the reaction SiH2I2* → SiHI2* + H* on Co/Si-terminated CoSi(100) precovered with 1.9 (Cp) per nm², 1.56 nm² cell by harmonic transition-state theory on r2SCAN+rVV10//rev-vdW-DF2 (remark: the same calculation in rev-vdW-DF2 missed its lab check on clean surfaces' barriers; the slab's lower magnetic state isn't used) → base-10 logarithm of the per-site reverse rate constant in s⁻¹ at 300 °C and unit coverages 7.9, log10 γ (reaction probability per gas-phase collision with the surface, no blocking by the layer, 300 °C) 0.0
Si-H cleavage by OH⁻(aq) in SiH(SiH3)F-H (cluster model for Si), microsolvated by 3 extra waters, 1 mol/L etchant, associative route by ωB97M-V/SMD//B3LYP-D4 (remark: this method missed its lab check; another path, with a much lower barrier, may be taken instead; rough, as its top isn't a saddle) → gas-phase electronic energy term in the Gibbs free energy barrier ΔG‡ at 25 °C 55.0 kJ mol⁻¹, contribution of implicit solvation to the free energy of activation at 25 °C 11.9 kJ mol⁻¹, zero-point component ΔE_ZPE of the Gibbs activation energy at 25 °C -19.9 kJ mol⁻¹, finite-temperature enthalpy correction to the Gibbs free energy barrier (without ZPVE) at 25 °C 1.0 kJ mol⁻¹, −TΔS‡ at 25 °C -5.8 kJ mol⁻¹
amorphous oxide with a metal composition of In:Ga:Zn = 1:4:1, O atom (bonded to 3 Ga; 2.87 Å from the defect) at an O vacancy (charge +2; the missing O was bonded to 3 Ga; nearest metals Ga at 2.4 Å, Ga at 2.7 Å, Ga at 2.9 Å, Ga at 3.3 Å and Ga at 3.5 Å) by r2SCAN (remark: not checked against measurements; a learned potential made the glass; without the cell's charged background, about 0.2 eV higher per unit of positive charge; with the core hole its sign may differ) → initial-state O 1s core-level binding energy shift relative to the O average in the defect-free film 0.39 eV, initial-state ΔBE(O 1s) vs. the same atom without the defect -0.26 eV
amorphous oxide with a metal composition of In:Ga:Zn = 3:2:1, O atom (bonded to 2 In, 1 Ga and 1 Zn; 3.18 Å from the defect) at an O vacancy with one H 6.8 Å away (charge +1; as H on metal; the missing O was bonded to 2 In, 1 Ga and 1 Zn; the metals nearest to the vacant site are Zn at 1.9 Å, In at 1.9 Å, Ga at 2.3 Å, In at 2.5 Å and In at 3.4 Å) by LAK on r2SCAN geometries (remark: such values missed their lab check; a learned potential made the glass; includes a lasting rearrangement of the glass) → nuclear quadrupole coupling constant C_Q of ¹⁷O 2.57 MHz
Pd on W's site in amorphous W36Si14N50, mean over sites by r2SCAN (remark: not checked against measurements; a learned potential made the glass; only 1 site gave a value; sites were chosen for an easy hop of the host's atom) → binding energy to a neighboring W vacancy (positive = attractive) 0.76 eV
HfO2/SiO2/Si0.75Ge0.25(001) (channel strained to Si), O atom (bonded to 2 Si at 1.66 to 1.67 Å with an angle of 166°; 3.3 Å from the defect's centre; 2.8 Å into the amorphous SiO2 from the Si0.75Ge0.25/SiO2 interface at the channel's lower face) at a Si dangling bond (backed by two Ge and one Si) with Sb in place of the Si (charge 0; 0.2 Å into the Si0.75Ge0.25 from the Si0.75Ge0.25/SiO2 interface at the channel's lower face) in a stack by PBEsol ΔSCF on HSE06 geometries (remark: atoms' shifts narrowly missed their lab check; one small model of the interface; the alloy is an ordered stand-in) → O 1s core-level shift relative to the same atom in the defect-free structure -0.14 eV, initial-state O 1s binding energy shift relative to the same atom in the defect-free structure -0.01 eV, final-state contribution to the O 1s core-level shift relative to the same atom without the defect -0.13 eV
HfO2(001) (monoclinic, hydroxylated, bridging OH at 7.6 nm⁻²), C atom (in C8H25N4Sn; bonded to 3 H and N; one of 8 alike) of reacted Sn(NMe2)4 (turned into C8H25N4Sn (with H from the slab, on Hf and O)), adsorbate coverage of 0.95 per nm² by HSE06 ΔSCF on r2SCAN+rVV10 geometries (remark: its lab check passed, but had no case like this; other products may be lower) → C 1s binding energy (referenced to the vacuum level of the adsorbate-free surface, calibrated to one measured line) 290.99 eV
rutile tin(IV) oxide (space group P4_2/mnm), Mo dopant on a Sn site, charge +1, spin 1/2, about D2h symmetry, nucleus: Sn with 6 O at 2.05 to 2.10 Å, 3.21 Å from the atom with the most spin, mean of 2 alike by r2SCAN on HSE06 geometries (remark: the isotropic part lacks core polarization) → isotropic ¹¹⁹Sn hyperfine coupling constant A_iso -1235 MHz, A_dip(¹¹⁹Sn) (A∥ = A_iso + 2A_dip) -14.4 MHz